Computed values

Compound, Space group, System, Method, Result
C3W2, P63/mmc, lattice parameters set to W2N3 values, rVV10, electronic DOS in a window of about ±0.2 eV centered on the Fermi energy 0.118 states/eV per atom
CuRu2Sc3, Cmmm, -, DFT (PBEsol), electronic DOS in a window of about ±0.2 eV centered on the Fermi energy 0.436 states/eV per atom; Voigt–Reuss–Hill shear modulus 59.52 GPa; Young's modulus (Voigt–Reuss–Hill average) 155.9 GPa; direction-averaged Drude plasma frequency 4.330 eV; orientation-averaged ρλ product 13.90 10⁻¹⁶ Ω m²; Poisson's ratio (Hill) 0.309
Au2CdSc, Fm-3m, -, WC, electronic DOS in a window of about ±0.2 eV centered on the Fermi energy 0.518 states/eV per atom; average vF 6.982 10⁵ m/s
CuHf2Zr3, P4/mmm, -, DFT (PBEsol), electronic DOS in a window of about ±0.2 eV centered on the Fermi energy 1.117 states/eV per atom; Voigt–Reuss–Hill shear modulus 43.84 GPa; Young's modulus (Voigt–Reuss–Hill average) 115.9 GPa; elastic stiffness coefficient c11 171.9 GPa; elastic stiffness coefficient c12 62.64 GPa; elastic stiffness coefficient c13 90.88 GPa
ordered Ti0.5Zr0.5B2, P6/mmm, -, mBEEF, electronic DOS in a window of about ±0.2 eV centered on the Fermi energy 0.128 states/eV per atom
CuPt, Pmmn, lattice parameters set to PtPd values, r2SCAN meta-GGA, electronic DOS in a window of about ±0.2 eV centered on the Fermi energy 0.911 states/eV per atom; average vF 3.454 10⁵ m/s
B2 AlRh, Pm-3m, (110) in-plane biaxial strain of -3%, r2SCAN meta-GGA, "electronic DOS in a window of about ±0.2 eV centered on the Fermi energy 0.274 states/eV per atom; average vF 5.610 10⁵ m/s; strain energy per atom 33.89 meV per atom; average in-plane normal stress (+ tensile, − compressive) -14.64 GPa"
CaLa2Te3, P-3m1, +3.6% shear deformation between [0001] and [1-100], HSE03, electronic DOS in a window of about ±0.2 eV centered on the Fermi energy 0.350 states/eV per atom; strain energy per atom 5.660 meV per atom; shear stress σs 1.526 GPa
AlCaPdSi2, I-4m2, (100) in-plane biaxial strain of +1.2%, r2SCAN meta-GGA, "electronic DOS in a window of about ±0.2 eV centered on the Fermi energy 0.207 states/eV per atom; strain energy per atom 3.289 meV per atom; average in-plane normal stress (+ tensile, − compressive) 2.463 GPa"
Zr2V2CN3, Pm, -, DFT (PBEsol), electronic DOS in a window of about ±0.2 eV centered on the Fermi energy 0.374 states/eV per atom; Voigt–Reuss–Hill shear modulus 167.5 GPa; Young's modulus (Voigt–Reuss–Hill average) 415.6 GPa; Poisson's ratio (Hill) 0.240; isotropic aggregate VP 8.474 km s⁻¹; polycrystalline transverse sound velocity 4.954 km s⁻¹
GaLaZn, P4/nmm, -, DFT (PBEsol), electronic DOS in a window of about ±0.2 eV centered on the Fermi energy 0.734 states/eV per atom; Voigt–Reuss–Hill shear modulus 30.01 GPa; Young's modulus (Voigt–Reuss–Hill average) 76.05 GPa; elastic stiffness coefficient c11 97.50 GPa; elastic stiffness coefficient c12 22.71 GPa; elastic stiffness coefficient c13 39.45 GPa
Ir2RhSc, P4/mmm, -, r2SCAN+rVV10, electronic DOS in a window of about ±0.2 eV centered on the Fermi energy 0.902 states/eV per atom; average vF 4.336 10⁵ m/s
GeSSc4Se2, P2/m, -, DFT (PBEsol), electronic DOS in a window of about ±0.2 eV centered on the Fermi energy 0.399 states/eV per atom; Voigt–Reuss–Hill shear modulus 57.20 GPa; Young's modulus (Voigt–Reuss–Hill average) 141.6 GPa; Poisson's ratio (Hill) 0.238; isotropic aggregate VP 5.898 km s⁻¹; polycrystalline transverse sound velocity 3.458 km s⁻¹
rock-salt NbC, Fm-3m, +3.6% shear strain between [110] and [001], LDA (VWN), electronic DOS in a window of about ±0.2 eV centered on the Fermi energy 0.372 states/eV per atom; average vF 7.876 10⁵ m/s
Pt2CoAl3, P4/mmm, +0.75% uniaxial strain along [110], r2SCAN+SOC, electronic DOS in a window of about ±0.2 eV centered on the Fermi energy 0.484 states/eV per atom; strain energy per atom 0.418 meV per atom; σ_uniaxial (tensile > 0) 1.355 GPa
Au3In, Pm-3m, -, r2SCAN+SOC, electronic DOS in a window of about ±0.2 eV centered on the Fermi energy 0.296 states/eV per atom; average vF 12.53 10⁵ m/s
AgAsY, P-6m2, -, HSE06 hybrid DFT, electronic DOS in a window of about ±0.2 eV centered on the Fermi energy 0.448 states/eV per atom; average vF 5.293 10⁵ m/s
ordered Hf0.5Zr0.5N, R-3m, -, r2SCAN meta-GGA, "electronic DOS in a window of about ±0.2 eV centered on the Fermi energy 0.310 states/eV per atom; average vF 8.580 10⁵ m/s; direction-averaged Drude plasma frequency 7.893 eV; ħω_p,ab 8.237 eV; c-axis Drude plasma frequency 7.157 eV; orientation-averaged ρλ product 7.802 10⁻¹⁶ Ω m²"
Zn4GaSn, Pmmm, -, DFT (PBEsol), electronic DOS in a window of about ±0.2 eV centered on the Fermi energy 0.327 states/eV per atom; direction-averaged Drude plasma frequency 10.35 eV; orientation-averaged ρλ product 6.758 10⁻¹⁶ Ω m²
InMgPt, I4mm, -, r2SCAN+rVV10, electronic DOS in a window of about ±0.2 eV centered on the Fermi energy 0.276 states/eV per atom; average vF 9.254 10⁵ m/s
Ag2CuIn, Imm2, -, MS-PBEl, electronic DOS in a window of about ±0.2 eV centered on the Fermi energy 0.284 states/eV per atom; average vF 12.48 10⁵ m/s
MnFeIrSn, Pmmm, -, MS-B86bl, electronic DOS in a window of about ±0.2 eV centered on the Fermi energy 0.536 states/eV per atom; average vF 3.784 10⁵ m/s; spin polarization P close to the Fermi level -42.13 %; largest atomic spin magnetic moment 3.506 Bohr magnetons
A15 IrMo3, -, +1% strain applied along the [111] axis, DFT (PBEsol), electronic DOS in a window of about ±0.2 eV centered on the Fermi energy 1.113 states/eV per atom; strain energy per atom 1.255 meV per atom; σ_uniaxial (tensile > 0) 2.576 GPa
Al4CoPt3, R3, at a pressure of 1.5 GPa, r2SCAN+rVV10, electronic DOS in a window of about ±0.2 eV centered on the Fermi energy 0.577 states/eV per atom